Relaxed structures from a DFT study of these cases:
- an O vacancy with added 2 H near the interface of Al2O3 on Ge(001)
- an O vacancy near the interface of Al2O3 on Ge(001)

They can include metastable forms and reference structures, such as a clean host or a free molecule. Learned potentials proposed many of the starting structures, and made any amorphous part.

A periodic cell (Al52Ge96H6O89, charge -1, net moment 1 μB), relaxed in r2SCAN:
243
Lattice="11.3521 0 0 0 11.3521 0 0.9681 0.4424 29.8057" pbc="T T T"
O 8.522 8.758 0.074
Ge 5.032 10.582 0.413
Ge 2.059 1.966 0.507
Ge 4.398 4.235 0.476
Ge 7.487 1.427 0.684
Ge 10.588 4.887 0.716
Ge 1.07 6.544 0.8
Ge 7.463 7.458 0.839
Ge 9.879 9.717 0.88
Ge 3.357 0.324 1.87
Ge 5.978 2.938 1.903
Ge 0.29 3.038 1.893
Ge 3.076 5.747 1.941
Ge 5.831 8.812 1.975
Ge 8.852 5.86 2.093
Ge 0.244 8.474 2.063
Ge 8.771 0.07 2.189
Ge 1.763 10.125 3.199
Ge 4.468 7.26 3.318
Ge 10.289 1.561 3.37
Ge 1.757 4.308 3.443
Ge 7.343 4.412 3.353
Ge 4.639 1.598 3.483
Ge 7.336 10.006 3.539
Ge 10.193 7.235 3.613
Ge 0.37 0.137 4.742
Ge 3.086 8.687 4.746
Ge 8.805 2.977 4.763
Ge 5.936 5.856 4.757
Ge 5.983 0.138 4.901
Ge 3.162 2.947 4.881
Ge 0.32 5.75 4.858
Ge 8.778 8.652 4.962
Ge 4.561 4.428 6.226
Ge 10.221 4.357 6.236
Ge 1.704 7.249 6.224
Ge 4.52 10.054 6.227
Ge 10.266 10.12 6.223
Ge 1.74 1.51 6.254
Ge 7.424 1.571 6.259
Ge 7.348 7.2 6.279
Ge 0.291 2.938 7.636
Ge 5.973 2.995 7.643
Ge 3.136 5.827 7.639
Ge 8.806 5.781 7.648
Ge 0.281 8.662 7.641
Ge 8.851 0.157 7.667
Ge 5.943 8.652 7.653
Ge 3.142 11.457 7.674
Ge 1.718 4.367 9.044
Ge 4.566 1.547 9.074
Ge 10.247 1.567 9.1
Ge 7.392 4.389 9.071
Ge 4.539 7.24 9.062
Ge 10.215 7.224 9.058
Ge 1.704 10.061 9.069
Ge 7.4 10.067 9.055
Ge 11.656 5.793 10.45
Ge 3.105 2.928 10.495
Ge 8.796 2.977 10.486
Ge 5.98 5.835 10.452
Ge 3.109 8.629 10.46
Ge 8.787 8.626 10.487
Ge 6.008 11.496 10.492
Ge 11.682 11.506 10.487
Ge 4.572 4.394 11.817
Ge 4.518 10.067 11.833
Ge 10.259 10.055 11.827
Ge 7.427 1.569 11.947
Ge 10.234 4.38 11.875
Ge 1.717 7.204 11.885
Ge 1.723 1.513 12.005
Ge 7.351 7.216 11.95
Ge 11.729 8.726 13.249
Ge 5.952 3.039 13.293
Ge 3.192 5.788 13.258
Ge 8.811 5.763 13.322
Ge 5.853 8.659 13.305
Ge 8.912 11.467 13.287
Ge 11.533 2.912 13.364
Ge 3.138 11.341 13.38
Ge 1.734 4.383 14.611
Ge 10.219 7.347 14.589
Ge 7.281 10.19 14.576
Ge 4.594 1.548 14.662
Ge 7.483 4.276 14.822
Ge 4.45 7.235 14.813
Ge 1.41 10.243 14.905
Ge 10.29 1.322 14.986
H 1.601 1.446 15.493
Ge 2.697 2.494 15.832
Ge 6.439 0.669 15.94
Ge 11.712 5.943 15.858
Ge 8.56 8.643 15.897
Ge 6.327 6.094 15.994
Ge 8.334 2.33 16.129
Ge 2.651 8.46 16.149
O 7.512 7.353 16.633
O 1.366 7.13 16.937
H 10.972 5.192 16.981
Ge 10.581 10.918 17.083
H 6.038 11.605 17.345
O 9.112 9.59 17.374
O 6.094 3.244 17.517
O 3.493 9.06 17.54
O 2.679 2.534 17.573
O 5.923 5.974 17.792
O 8.647 2.516 17.929
O 11.89 10.185 18.002
H 10.031 0.56 18.227
O 6.46 9.236 18.21
Al 5.602 4.445 18.613
Al 6.603 7.469 18.556
Al 1.008 6.647 18.655
Al 4.741 9.208 18.69
Al 6.987 2.356 18.815
Al 1.743 3.246 18.776
O 1.877 5.087 18.778
O 11.36 3.093 19.044
Al 8.379 9.382 19.04
O 5.781 1.205 19.229
O 10.693 6.154 19.3
O 8.143 7.606 19.376
Al 9.819 2.157 19.466
O 5.076 7.728 19.61
Al 11.81 9.491 19.598
O 1.351 7.968 19.73
O 10.075 9.103 19.848
O 4.446 4.706 19.855
O 6.786 3.874 19.963
O 4.437 10.39 19.962
Al 11.038 4.582 20.133
O 7.712 10.596 20.118
O 8.134 1.772 20.156
Al 6.027 11.248 20.245
Al 9.739 7.385 20.342
O 2.475 3.099 20.374
Al 2.769 4.949 20.398
O 10.28 0.697 20.645
O 9.634 3.719 20.664
O 1.37 10.629 20.759
Al 3.117 10.481 21.142
O 1.007 5.109 21.188
O 3.075 6.503 21.219
Al 8.566 0.323 21.345
Al 5.626 4.405 21.282
Al 4.566 7.522 21.312
Al 8.136 3.145 21.37
Al 11.638 0.419 21.694
O 5.668 6.127 21.708
Al 1.374 6.816 21.74
O 11.049 7.428 21.703
O 8.721 6.914 21.82
Al 2.729 2.399 21.963
O 3.506 8.987 22.04
O 6.215 11.483 22.022
O 3.431 0.655 22.072
O 4.539 3.288 22.147
O 6.229 8.505 22.15
Al 7.053 6.967 22.339
O 0.972 1.883 22.363
O 7.178 4.198 22.419
O 8.584 1.748 22.481
O 8.497 10.361 22.7
Al 4.89 0.587 23.116
Al 9.995 7.103 23.063
Al 6.752 9.882 23.131
O 11.266 10.881 23.188
O 1.562 6.841 23.464
O 2.551 3.26 23.566
Al 3.827 9.056 23.797
Al 4.27 3.456 23.903
O 5.093 10.363 23.918
O 7.374 6.436 24
Al 9.743 10.258 24.007
Al 0.859 2.688 24.076
Al 8.804 1.862 24.186
Al 7.099 4.571 24.162
O 10.342 5.785 24.222
O 9.951 8.453 24.194
O 4.813 1.819 24.362
O 10.264 2.879 24.395
O 4.407 7.576 24.398
O 7.347 2.757 24.645
O 5.29 4.773 24.578
Al 12.112 5.959 24.639
Al 1.031 10.916 24.597
O 2.572 10.027 24.663
O 7.141 9.125 24.854
O 9.007 11.624 24.976
O 1.296 1.238 25.086
O 0.828 4.272 25.161
Al 9.935 4.395 25.378
Al 7.653 7.477 25.401
Al 4.908 6.35 25.467
O 11.179 10.064 25.592
O 8.156 4.711 25.71
Al 10.713 8.245 25.946
Al 5.174 1.473 26.101
O 12.028 6.98 26.099
O 6.575 11.735 26.204
Al 6.427 9.979 26.293
Al 7.303 3.245 26.395
O 9.051 7.63 26.441
Al 3.244 10.154 26.384
O 3.718 0.582 26.493
O 6.341 6.9 26.492
O 2.761 3.112 26.628
O 3.768 5.887 26.733
Al 8.396 11.706 26.736
Al 2.121 1.453 26.792
O 5.639 2.99 26.861
Al 0.898 3.858 26.944
O 8.474 2.154 27.033
O 10.438 4.044 27.038
O 2.756 8.508 26.957
O 4.88 9.595 26.965
O 1.681 10.968 27.227
Al 2.135 6.835 27.255
O 7.937 9.97 27.326
Al 11.26 10.565 27.449
O 11.945 2.193 27.512
Al 3.458 4.35 27.611
O 10 11.754 27.558
O 10.73 8.892 27.668
Al 10.144 2.282 27.791
O 1.766 5.094 27.855
Al 8.993 8.672 27.97
Al 6.398 6.829 28.297
Al 3.875 8.605 28.436
O 6.256 5.187 28.874
O 7.998 7.467 28.91
H 5.558 10.53 28.867
O 2.616 1.363 28.965
O 2.537 7.329 28.96
Al 2.13 11.043 28.998
H 10.97 5.072 29.148
O 5.239 7.784 29.082
O 11.765 10.805 29.309
O 3.951 3.78 29.35
O 3.296 9.922 29.443
O 9.665 2.591 29.474
O 7.338 0.747 29.651

A periodic cell (Al52Ge96H6O89, charge +2), relaxed in r2SCAN:
243
Lattice="11.3521 0 0 0 11.3521 0 0.9681 0.4424 29.8057" pbc="T T T"
O 8.517 8.73 0.082
Ge 5.022 10.549 0.403
Ge 2.063 1.945 0.496
Ge 4.402 4.213 0.464
Ge 7.477 1.395 0.694
Ge 10.582 4.849 0.71
Ge 1.064 6.51 0.808
Ge 7.454 7.42 0.829
Ge 9.877 9.689 0.876
Ge 3.347 0.288 1.864
Ge 5.966 2.905 1.903
Ge 0.282 2.999 1.886
Ge 3.071 5.705 1.94
Ge 5.816 8.77 1.962
Ge 8.84 5.819 2.085
Ge 0.229 8.436 2.067
Ge 8.758 11.378 2.191
Ge 1.751 10.083 3.194
Ge 4.459 7.216 3.313
Ge 10.279 1.515 3.365
Ge 1.748 4.26 3.437
Ge 7.333 4.372 3.352
Ge 4.624 1.557 3.479
Ge 7.321 9.958 3.529
Ge 10.175 7.19 3.609
Ge 0.352 0.086 4.747
Ge 3.069 8.636 4.737
Ge 8.791 2.928 4.756
Ge 0.304 5.696 4.844
Ge 5.92 5.809 4.759
Ge 5.968 0.087 4.887
Ge 3.144 2.896 4.879
Ge 8.754 8.601 4.955
Ge 7.407 1.515 6.247
Ge 10.208 4.303 6.225
Ge 4.543 4.372 6.225
Ge 1.688 7.188 6.21
Ge 4.507 9.998 6.211
Ge 10.242 10.055 6.224
Ge 1.722 1.457 6.257
Ge 7.329 7.153 6.281
Ge 0.268 2.882 7.633
Ge 5.956 2.933 7.635
Ge 8.786 5.72 7.633
Ge 3.114 5.77 7.635
Ge 0.259 8.583 7.633
Ge 5.91 8.597 7.652
Ge 3.13 11.388 7.659
Ge 8.824 11.448 7.661
Ge 1.699 4.305 9.044
Ge 1.696 9.977 9.04
Ge 4.548 1.474 9.06
Ge 10.221 1.502 9.09
Ge 7.375 4.33 9.055
Ge 10.195 7.138 9.06
Ge 4.516 7.171 9.065
Ge 7.363 10.012 9.053
Ge 5.959 5.759 10.443
Ge 11.673 11.42 10.438
Ge 3.097 2.859 10.478
Ge 8.768 2.917 10.471
Ge 11.628 5.703 10.475
Ge 3.071 8.549 10.463
Ge 8.742 8.541 10.459
Ge 5.982 11.445 10.509
Ge 4.557 4.31 11.813
Ge 4.496 9.975 11.827
Ge 10.22 9.995 11.753
Ge 10.187 4.292 11.903
Ge 1.686 7.119 11.907
Ge 7.327 7.132 11.94
Ge 1.689 1.433 11.953
Ge 7.389 1.555 11.953
Ge 11.545 8.57 13.204
Ge 8.895 11.409 13.196
Ge 3.156 5.652 13.26
Ge 8.774 5.692 13.344
Ge 5.842 8.573 13.29
Ge 3.158 11.345 13.337
Ge 11.535 2.808 13.351
Ge 5.934 3.024 13.361
Ge 7.32 10.117 14.473
Ge 1.687 4.248 14.641
Ge 4.611 1.455 14.716
Ge 10.128 7.247 14.69
Ge 1.65 9.85 14.665
Ge 4.512 7.04 14.769
Ge 10.198 1.333 14.891
Ge 7.478 4.273 14.926
Ge 6.505 0.541 15.893
H 1.634 1.213 15.907
Ge 11.681 5.829 15.877
Ge 2.781 2.471 15.951
Ge 8.568 8.729 15.96
Ge 6.382 6.147 16.143
Ge 2.769 8.199 16.052
Ge 8.328 2.265 16.17
Ge 11.786 11.258 16.259
O 7.282 7.65 16.707
O 1.436 7.021 16.837
H 10.995 5.126 17.058
H 6.168 11.263 17.221
O 3.519 9.108 17.311
O 9.105 9.721 17.292
O 6.074 3.258 17.63
O 2.78 2.563 17.68
O 6.042 6.068 17.934
O 8.713 2.366 17.965
O 11.883 10.891 17.951
O 6.189 9.523 18.534
Al 1.113 6.756 18.635
Al 6.606 7.727 18.649
Al 5.652 4.538 18.697
Al 4.431 9.171 18.743
H 5.024 1.244 18.758
Al 1.756 3.291 18.833
O 1.895 5.139 18.832
Al 7.067 2.437 18.871
Al 8.778 9.524 19
O 11.368 3.16 19.061
O 5.882 1.098 19.172
O 1.539 8.306 19.245
O 10.823 6.263 19.346
O 8.236 7.831 19.346
Al 11.967 9.778 19.358
Al 9.84 2.249 19.587
O 4.96 7.736 19.619
O 10.342 9.169 19.775
O 4.459 4.752 19.901
O 4.258 10.495 19.877
O 6.801 3.925 20
O 7.928 10.674 19.991
Al 6.13 10.842 19.983
O 8.098 1.863 20.221
Al 11.08 4.656 20.167
O 2.511 3.12 20.4
Al 2.789 4.973 20.442
Al 9.879 7.496 20.365
O 10.267 0.78 20.597
O 9.646 3.798 20.682
O 1.379 10.768 20.703
O 3.011 6.577 21.211
Al 3.088 10.559 21.18
Al 5.643 4.455 21.341
O 1.032 5.05 21.286
Al 8.441 0.376 21.383
Al 4.548 7.564 21.364
Al 8.172 3.207 21.459
Al 11.607 0.479 21.687
O 5.674 6.182 21.718
O 8.799 6.987 21.774
O 11.18 7.434 21.759
O 6.29 11.436 21.785
Al 2.72 2.422 22.008
Al 1.411 6.662 21.99
O 3.529 9.052 22.039
O 3.468 0.716 22.067
O 6.291 8.538 22.064
O 4.559 3.324 22.161
Al 7.109 6.994 22.311
O 0.964 1.925 22.377
O 7.199 4.276 22.443
O 8.593 1.788 22.52
O 8.511 10.389 22.698
Al 5.015 0.643 22.973
Al 10.02 7.118 23.088
Al 6.799 9.863 23.126
O 11.283 10.908 23.171
O 2.573 3.272 23.604
O 1.714 6.724 23.648
Al 3.887 9.138 23.796
O 5.173 10.43 23.811
Al 4.3 3.463 23.931
O 7.456 6.474 23.969
Al 9.772 10.286 24.017
Al 0.867 2.704 24.12
Al 8.816 1.887 24.236
Al 7.119 4.622 24.199
O 10.371 5.795 24.239
O 9.977 8.477 24.189
O 4.891 1.815 24.296
O 4.483 7.634 24.33
O 10.267 2.903 24.419
O 5.305 4.82 24.563
Al 1.052 10.935 24.594
O 7.365 2.808 24.653
O 2.605 10.051 24.657
Al 12.108 5.935 24.765
O 7.148 9.133 24.842
O 9.015 11.636 24.985
O 1.297 1.248 25.103
O 0.819 4.251 25.224
Al 9.936 4.4 25.426
Al 4.888 6.397 25.447
Al 7.663 7.491 25.404
O 11.193 10.086 25.584
O 8.159 4.75 25.747
Al 10.715 8.273 25.967
Al 5.183 1.465 26.057
O 6.588 0.39 26.195
O 12.001 6.99 26.175
Al 6.442 9.987 26.297
Al 7.293 3.27 26.415
O 9.057 7.651 26.439
Al 3.247 10.16 26.395
O 3.725 0.59 26.463
O 6.335 6.914 26.47
O 2.757 3.112 26.645
O 3.757 5.899 26.708
Al 2.134 1.453 26.816
O 5.612 3.002 26.819
Al 8.394 11.716 26.75
O 4.887 9.6 26.939
O 8.47 2.17 27.034
Al 0.908 3.844 27.003
O 2.766 8.507 26.965
O 10.441 4.045 27.085
O 1.692 10.964 27.236
Al 2.138 6.838 27.286
O 7.937 9.977 27.332
O 11.946 2.179 27.548
Al 11.263 10.591 27.455
O 9.992 0.414 27.572
Al 3.488 4.35 27.599
O 10.722 8.928 27.674
Al 10.14 2.284 27.817
O 1.791 5.092 27.886
Al 8.991 8.679 27.979
Al 6.395 6.821 28.28
Al 3.875 8.602 28.45
O 6.231 5.173 28.847
O 2.638 1.345 28.949
O 7.997 7.449 28.898
H 5.561 10.503 28.853
O 2.536 7.337 28.982
Al 2.131 11.029 29.008
H 10.957 5.034 29.145
O 5.245 7.779 29.076
O 11.767 10.807 29.324
O 3.962 3.755 29.354
O 9.651 2.58 29.5
O 3.305 9.919 29.462
O 7.328 0.72 29.657

A periodic cell (Al52Ge96H6O89), relaxed in r2SCAN:
243
Lattice="11.3521 0 0 0 11.3521 0 0.9681 0.4424 29.8057" pbc="T T T"
O 8.52 8.742 0.077
Ge 5.029 10.558 0.415
Ge 2.06 1.953 0.507
Ge 4.4 4.223 0.474
Ge 7.483 1.408 0.69
Ge 10.588 4.859 0.718
Ge 1.068 6.522 0.805
Ge 7.461 7.436 0.832
Ge 9.878 9.7 0.878
Ge 3.352 0.298 1.869
Ge 5.972 2.915 1.904
Ge 0.289 3.013 1.902
Ge 3.074 5.721 1.946
Ge 5.828 8.783 1.975
Ge 8.846 5.833 2.089
Ge 0.237 8.45 2.063
Ge 8.765 0.043 2.192
Ge 1.759 10.091 3.199
Ge 4.467 7.228 3.323
Ge 10.286 1.525 3.376
Ge 1.756 4.279 3.448
Ge 7.34 4.383 3.354
Ge 4.633 1.569 3.482
Ge 7.332 9.976 3.539
Ge 10.187 7.204 3.61
Ge 3.08 8.651 4.75
Ge 0.364 0.093 4.752
Ge 8.798 2.942 4.765
Ge 5.931 5.819 4.764
Ge 5.974 0.103 4.899
Ge 3.155 2.91 4.883
Ge 0.312 5.716 4.857
Ge 8.769 8.614 4.96
Ge 10.217 4.318 6.235
Ge 4.556 4.384 6.232
Ge 1.699 7.205 6.227
Ge 4.514 10.017 6.227
Ge 10.26 10.064 6.234
Ge 1.734 1.468 6.255
Ge 7.416 1.53 6.261
Ge 7.345 7.161 6.281
Ge 0.283 2.893 7.633
Ge 8.798 5.734 7.648
Ge 3.128 5.781 7.643
Ge 5.964 2.948 7.653
Ge 0.273 8.599 7.659
Ge 5.935 8.611 7.65
Ge 3.13 11.409 7.675
Ge 8.842 11.462 7.666
Ge 1.711 4.309 9.046
Ge 4.551 1.494 9.079
Ge 10.238 1.52 9.095
Ge 7.384 4.347 9.074
Ge 10.209 7.144 9.084
Ge 4.534 7.195 9.057
Ge 1.693 10.011 9.072
Ge 7.391 10.021 9.055
Ge 3.094 2.878 10.504
Ge 8.782 2.92 10.482
Ge 11.651 5.699 10.488
Ge 5.969 5.79 10.451
Ge 3.098 8.573 10.453
Ge 8.777 8.572 10.483
Ge 5.992 11.441 10.496
Ge 11.665 11.457 10.485
Ge 4.564 4.345 11.815
Ge 4.507 10.004 11.83
Ge 10.256 9.992 11.821
Ge 7.402 1.532 11.941
Ge 10.215 4.263 11.929
Ge 1.716 7.139 11.879
Ge 7.35 7.163 11.946
Ge 1.724 1.431 12.01
Ge 11.746 8.676 13.229
Ge 5.933 2.999 13.301
Ge 3.18 5.725 13.259
Ge 8.813 5.718 13.322
Ge 5.838 8.596 13.294
Ge 8.855 11.38 13.257
Ge 11.566 2.802 13.436
Ge 3.143 11.282 13.388
Ge 1.732 4.332 14.646
Ge 10.234 7.308 14.566
Ge 7.231 10.151 14.58
Ge 4.574 1.507 14.671
Ge 7.443 4.284 14.814
Ge 4.434 7.194 14.804
Ge 1.398 10.208 14.877
Ge 10.109 1.279 14.992
H 1.585 1.403 15.571
Ge 8.583 8.634 15.847
Ge 2.692 2.454 15.871
Ge 11.715 5.918 15.86
Ge 6.407 0.633 15.966
Ge 6.332 6.115 16.005
Ge 2.674 8.458 16.114
Ge 8.231 2.376 16.179
O 7.545 7.36 16.614
O 1.396 7.115 16.884
H 10.978 5.202 17.006
Ge 10.481 11.081 17.092
O 9.149 9.671 17.286
H 6.001 11.596 17.377
O 6.121 3.279 17.52
O 3.551 9.093 17.468
O 2.701 2.551 17.606
O 5.952 6.008 17.801
O 11.854 10.401 17.916
O 8.654 2.561 17.953
H 9.811 0.565 18.226
O 6.495 9.26 18.192
Al 5.612 4.481 18.618
Al 1.035 6.703 18.627
Al 6.63 7.5 18.575
Al 4.762 9.237 18.663
Al 6.995 2.401 18.848
Al 1.748 3.275 18.791
O 1.868 5.12 18.795
Al 8.404 9.434 18.997
O 11.361 3.132 19.052
O 5.799 1.228 19.213
O 10.736 6.207 19.315
O 8.193 7.658 19.347
Al 9.818 2.242 19.522
O 1.385 8.12 19.526
Al 11.833 9.606 19.491
O 5.096 7.766 19.599
O 10.113 9.168 19.789
O 4.449 4.751 19.851
O 4.451 10.417 19.937
O 6.785 3.919 19.963
Al 11.061 4.633 20.145
O 7.738 10.64 20.09
O 8.134 1.828 20.184
Al 6.042 11.272 20.234
Al 9.793 7.456 20.332
O 2.487 3.134 20.379
Al 2.777 4.983 20.398
O 10.286 0.75 20.621
O 9.644 3.776 20.681
O 1.383 10.7 20.705
Al 3.125 10.518 21.117
O 1.022 5.106 21.232
O 3.056 6.564 21.194
Al 5.63 4.446 21.288
Al 4.576 7.57 21.305
Al 8.566 0.356 21.351
Al 8.155 3.183 21.411
Al 11.646 0.454 21.68
O 5.678 6.172 21.697
O 11.118 7.463 21.71
O 8.759 6.976 21.8
Al 1.399 6.764 21.854
Al 2.731 2.429 21.969
O 3.519 9.03 22.028
O 6.239 11.52 22.005
O 3.447 0.687 22.055
O 4.54 3.335 22.148
O 6.251 8.541 22.133
Al 7.079 7.003 22.326
O 0.975 1.912 22.363
O 7.182 4.24 22.423
O 8.611 1.778 22.494
O 8.512 10.387 22.692
Al 4.907 0.619 23.1
Al 10.019 7.131 23.06
Al 6.768 9.907 23.133
O 11.28 10.903 23.171
O 1.627 6.81 23.546
O 2.554 3.283 23.575
Al 3.844 9.093 23.79
Al 4.274 3.484 23.909
O 5.11 10.396 23.9
O 7.402 6.463 23.983
Al 9.76 10.283 24.006
Al 0.864 2.705 24.088
Al 8.81 1.884 24.204
Al 7.104 4.605 24.17
O 10.356 5.804 24.22
O 9.97 8.477 24.188
O 4.82 1.844 24.353
O 10.267 2.9 24.406
O 4.428 7.61 24.382
O 7.35 2.786 24.642
O 5.295 4.806 24.574
Al 1.04 10.934 24.59
Al 12.109 5.96 24.693
O 2.579 10.041 24.66
O 7.145 9.146 24.849
O 9.007 11.639 24.977
O 1.298 1.252 25.089
O 0.824 4.275 25.188
Al 9.936 4.41 25.393
Al 7.651 7.497 25.396
Al 4.897 6.379 25.463
O 11.182 10.088 25.584
O 8.157 4.735 25.718
Al 10.711 8.268 25.949
Al 5.169 1.487 26.096
O 12.013 6.992 26.133
O 6.572 0.4 26.202
Al 6.425 9.995 26.293
Al 7.297 3.266 26.397
O 9.05 7.65 26.433
Al 3.243 10.16 26.386
O 3.717 0.59 26.486
O 6.338 6.916 26.483
O 2.758 3.117 26.638
O 3.763 5.898 26.729
Al 8.391 11.719 26.738
Al 2.122 1.459 26.799
O 5.629 3.01 26.853
O 8.469 2.17 27.03
Al 0.899 3.859 26.967
O 2.756 8.514 26.964
O 4.88 9.604 26.962
O 10.436 4.054 27.055
O 1.681 10.973 27.23
Al 2.134 6.842 27.271
O 7.93 9.983 27.327
Al 11.256 10.586 27.447
O 11.941 2.194 27.523
O 9.991 0.416 27.562
Al 3.469 4.355 27.61
O 10.72 8.918 27.665
Al 10.138 2.291 27.799
O 1.774 5.098 27.869
Al 8.987 8.682 27.968
Al 6.393 6.831 28.29
Al 3.873 8.611 28.443
O 6.244 5.187 28.868
O 7.996 7.463 28.901
H 5.564 10.507 28.867
O 2.617 1.359 28.961
O 2.534 7.335 28.972
Al 2.125 11.04 29
O 5.238 7.786 29.082
H 10.969 5.038 29.152
O 11.761 10.809 29.314
O 3.953 3.769 29.356
O 9.654 2.586 29.484
O 3.294 9.926 29.454
O 7.333 0.727 29.659
